{"compound": "MnCa2O3", "space_group": "Immm", "method": "r2SCAN+U shifted to the HSE06 gap", "lowest photon energy with direct absorption coefficient α_dir ≥ 1 μm⁻¹ [eV]": 4.83, "computed onset–gap separation (E_onset − E_gap) [eV]": 0.62, "lowest photon energy with direct absorption coefficient α_dir ≥ 10 μm⁻¹ [eV]": 5.64, "direct-transition absorption coefficient α(589 nm) [per μm]": 0.00, "ideal PCE at 0.5 μm absorber thickness (direct transitions only) [%]": 0.0}